First-principles data

compound	case	theory	remark	result
gas-phase reaction SiCl3(acac) → SiCl2(acac) + Cl	acac: acetylacetonato	CCSD(T)//PBE0-D3(BJ)	-	bond dissociation enthalpy (BDE) at 298 K 267.5 kJ mol⁻¹
gas-phase reaction SiMe3(CH2SiMe3) → SiMe3 + CH2SiMe3	-	ωB97M(2)//PBE0-D3(BJ)	-	bond dissociation enthalpy (BDE) at 298 K 391.6 kJ mol⁻¹
the gas-phase reaction Zr(NMe2)3(iPr-amd) → Zr(NMe2)3 + iPr-amd	iPr-amd: N,N'-diisopropylacetamidinato	PBE0-D3(BJ)	not checked against measurements	bond dissociation enthalpy (BDE) at 298 K 438.0 kJ mol⁻¹; ΔrS(298 K, 1 bar) 220 J/(mol K)
the gas-phase reaction Hf(vinyl)(NMe2)3 → Hf(NMe2)3 + vinyl	-	ωB97M-V//PBE0-D3(BJ)	not checked against measurements	bond dissociation enthalpy (BDE) at 298 K 379.0 kJ mol⁻¹; Gibbs free energy change of the reaction at 298 K and 1 bar 329 kJ mol⁻¹; Gibbs free energy change of the reaction at 500 K and 1 bar 293 kJ mol⁻¹; Gibbs free energy change of the reaction at 700 K and 1 bar 258 kJ mol⁻¹
gas-phase reaction TaCl3(OH)2 → TaCl2(OH)2 + Cl	-	r2SCAN-D4//PBE0-D3(BJ)	-	bond dissociation enthalpy (BDE) at 298 K 404.2 kJ mol⁻¹
gas-phase reaction WHCl5 → WCl5 + H	-	ωB97M(2)//PBE0-D3(BJ)	not checked against measurements; spin-orbit coupling is treated only roughly	bond dissociation enthalpy (BDE) at 298 K 139.9 kJ mol⁻¹
gas-phase reaction IrCp(CO)(PEt3) → IrCp(PEt3) + CO	-	r2SCAN-D4//PBE0-D3(BJ)	not checked against measurements; a species has a lower, rearranged form	bond dissociation enthalpy (BDE) at 298 K 325.8 kJ mol⁻¹
the gas-phase reaction Ru(CO)4(CNMe) → Ru(CO)3(CNMe) + CO	CNMe: methyl isocyanide	PBE0-D3(BJ)	this method missed its lab check	bond dissociation enthalpy (BDE) at 298 K 141.2 kJ mol⁻¹; ΔrS(298 K, 1 bar) 163 J/(mol K)
gas-phase reaction HfCl(OMe)3 → HfCl(OMe)2 + OMe	-	r2SCAN-D4//PBE0-D3(BJ)	not checked against measurements	bond dissociation enthalpy (BDE) at 298 K 469.7 kJ mol⁻¹
gas-phase reaction IrCp(CO)(py) → IrCp(py) + CO	py: pyridine	PBE0-D3(BJ)	not checked against measurements	bond dissociation enthalpy (BDE) at 298 K 137.8 kJ mol⁻¹; ΔrS(298 K, 1 bar) 132 J/(mol K)
gas-phase reaction CuI2 → CuI + I	-	r2SCAN-D4//PBE0-D3(BJ)	spin-orbit coupling is treated only roughly	bond dissociation enthalpy (BDE) at 298 K 221.3 kJ mol⁻¹
gas-phase reaction Zn(iPr)Cl → ZnCl + iPr	-	PBE0-D3(BJ)	the same calculation in ωB97M-V missed its lab check	bond dissociation enthalpy (BDE) at 298 K 253.3 kJ mol⁻¹; ΔrS(298 K, 1 bar) 173 J/(mol K)